Computed values

Calculations on the (1 0 0) MgBaO₂ surface in P4/nmm (9.8 Å film) with MACE-MPA-0 (machine-learned potential) yield a surface energy γ of 0.86 J/m². With MACE-MPA-0 (machine-learned potential), we obtain for Ga₅Hf₂ in P4/mbm a Voigt–Reuss–Hill shear modulus of 42.43 GPa, a Young's modulus E in the Hill approximation of 107.0 GPa, an elastic stiffness coefficient c11 of 123.7 GPa, an elastic stiffness coefficient c12 of 39.79 GPa, an elastic stiffness coefficient c13 of 57.36 GPa and an elastic stiffness coefficient c33 of 116.7 GPa.